Computed values

| compound | symmetry | case | theory | remark | result |
|---|---|---|---|---|---|
| triclinic TiKPSe5 | P-1, No. 2 | neutral interstitial K (K_i), 32-site supercell, all Δμ = 0 relative to the elemental phases | DFT-r2SCAN | - | energy of formation -1.7 eV |
| cubic Zn3BeSe4 | P-43m, No. 215 | S dopant on a Se site (S_Se), 1 in every 16 substituted | DFT-HSE06 | - | computed widest band gap in the vicinity of the Fermi level 2.959 eV; computed HOMO-LUMO energy gap ΔE_HL 2.959 eV |
| Sr2GeO4 | I4/mmm | - | vdW-DF-C09 | - | computed widest band gap in the vicinity of the Fermi level 2.755 eV; computed HOMO-LUMO energy gap ΔE_HL 2.755 eV |
| monoclinic ordered Ta0.5Nb0.5As0.5P0.5 | Cc, No. 9 | - | DFT-r2SCAN | - | length of lattice vector a 9.590 Å; unit-cell parameter b 9.590 Å; unit-cell parameter c 6.267 Å |
| orthorhombic Ti2KF7 | Cmmm, No. 65 | neutral F vacancy defect (v_F) (site 1 of 3), 30-atom host supercell | DFT-PBEsol | - | DOS within ~0.4 eV of E_F 0.403 states/eV per atom; degree of spin polarisation around E_F 98.86 %; total spin magnetic moment of the cell 7 μB; maximum atom-resolved spin moment 0.886 μB |
| monoclinic ordered BeSnP0.5As1.5 | C2, No. 5 | - | DFT-PBEsol | - | electron band mass 0.30 mₑ |
| (100) tetragonal SnAg2BeTe4 surface | I-42m, No. 121 | 12.1-Å-thick slab | DFT-PBEsol | - | surface energy per unit area 0.5 J/m^2 |
| Ge2BiInTe5 | P3m1 | Si substituting for In, 1 in 4 | DFT (LDA) | - | DOS within ~0.4 eV of E_F 0.272 states/eV per atom |
| cubic AgNi4Zr | F-43m, No. 216 | Cu dopant on an Ag site (Cu_Ag), 1 in every 4 substituted | AM05 | doubtful: it includes the strain energy of another functional's geometry | substitution energy E_sub 0.0 eV |
| (010) monoclinic CuLaSrSe3 surface | P2_1/m, No. 11 | 6.2-Å-thick slab | DFT-HSE06 | - | surface energy per unit area 0.7 J/m^2 |
| tetragonal Cu2Pd5Ti | I4/mmm, No. 139 | - | DFT-PBEsol | - | computed band gap E_g 0.0 eV |
| rhombohedral ordered KO3I0.5Br0.5 | R3m, No. 160 | - | DFT-PBEsol | - | computed band gap E_g 2.8 eV |
| MnFe2Co3 | P4/mmm | - | DFT-HSE06 | - | DOS within ~0.2 eV of E_F 0.179 states/eV per atom; degree of spin polarisation around E_F 1.95 %; maximum atom-resolved spin moment 3.590 μB |
| alpha-SnS | Pnma | Co substituting for Sn, 1 in 16 | SOGGA11 | doubtful: it includes the strain energy of another functional's geometry | substitution energy E_sub 1.5 eV |
| Co2PtTe6 | P-31m | (11-20) surface, 13.4 Å film | DFT-PBEsol | - | DOS within ~0.2 eV of E_F 0.607 states/eV per atom |
| tetragonal Zn2Rh4MgGe | P4/mmm, No. 123 | neutral antisite Zn on the Rh sublattice (Zn_Rh), 32-atom host supercell | r²SCAN+D3(BJ) | - | DOS within ~0.4 eV of E_F 0.219 states/eV per atom |
| orthorhombic Ag10LaSr | Pmmm, No. 47 | Au dopant on an Ag site (Au_Ag) (site 2 of 5), 1 in every 20 substituted | optPBE-vdW | - | DOS within ~0.4 eV of E_F 0.512 states/eV per atom |
| MgAgSn | F-43m | neutral Sn-on-Ag antisite, 24-atom cell, from the pure elements | DFT-HSE06 | doubtful: it includes the strain energy of another functional's geometry | energy of formation 0.4 eV |
| monoclinic ZnCd5Se4Te2 | Cm, No. 8 | neutral Te vacancy defect (v_Te) (next to 2 Cd and 2 Zn), 36-site supercell, all Δμ = 0 relative to the elemental phases | r²SCAN+rVV10+SOC | doubtful: it includes the strain energy of another functional's geometry | energy of formation 2.9 eV |
| orthorhombic Sc2SbBi | Pbcm, No. 57 | Ge dopant on a Bi site (Ge_Bi), 1 in every 8 substituted | DFT-HSE06 | - | DOS within ~0.4 eV of E_F 0.135 states/eV per atom |
| trigonal Sn3Ge4C | P3m1, No. 156 | - | WC | - | computed band gap E_g 0.0 eV |
| (100) tetragonal SnPd6Te2 surface | I4mm, No. 107 | 4.0-Å-thick slab | MACE-MPA-0 (machine-learned potential) | - | surface energy per unit area 0.8 J/m^2 |
| Cu3BiS4 | I-42m | Co substituting for Cu (site 1 of 2), 8.33% Co | DFT-r2SCAN | - | DOS within ~0.4 eV of E_F 0.548 states/eV per atom |
| monoclinic SnPbSSe | P2_1/m, No. 11 | P dopant on a Se site (P_Se), 1 in every 8 substituted | MACE-MPA-0 (machine-learned potential) | - | substitution energy E_sub 1.4 eV |